DFT results

Calculations on diarsenic pentoxide (As2O5) (space group Fdd2) ((100) biaxial strain, ε = +1.2%) with DFT (PBEsol) yield a longest As–X distance (X = first-shell neighbor) of 1.780 angstrom and a (100) out-of-plane strain of -0.900 %.
With MACE-MPA-0 (machine-learned potential), we obtain for Pt4GeSi (space group P-6m2) (pressure: 6 GPa) a volume of 15 Å3/atom.
Calculations on CdHg2ZnS4 (space group Cm) (shear strain of +3% between the [010] and [100] directions) with GLLB-SC yield a theoretical Eg^dir of 1.060 eV.
With PET-OMat-S (machine-learned potential), we obtain for In2PSb (space group R-3m) a lowest q = 0 optical phonon frequency ν_opt (minus sign if imaginary) of 60.20 cm⁻¹.
With r2SCAN meta-GGA, we obtain for a nanosheet of niobium(IV) oxide (NbO2) (uniaxially strained by -0.8% along a shortest lattice vector) (remark: doubtful: the cells may differ in a second way, such as a distortion that only some of them made, so their differences needn't come from the stated change) a WF of 7.1 eV.
With DFT (PBE), we obtain for TaNbCN (space group Pmm2) a D(E) averaged from about 0.2 eV below to about 0.2 eV above EF of 0.551 states/eV per atom and a mean Fermi velocity ⟨vF⟩ of 3.659 10⁵ m/s.
With DFT-LDA, we obtain for WGeSiO6 (space group P2) (under biaxial strain of +2% in the (001) plane, other dimensions fixed) a theoretical Eg^dir of 0.581 eV.
With HSE06 hybrid DFT, we obtain for InGaPAs (space group Pmm2) a theoretical energy gap of 0.9 eV.